SnCdP2 chalcopyrite; DFT (r2SCAN); rigidity modulus: 31 GPa; Young modulus: 81 GPa
Bi4CdO8 [P-1]; DFT (r2SCAN); rigidity modulus: 25 GPa; Young modulus: 67 GPa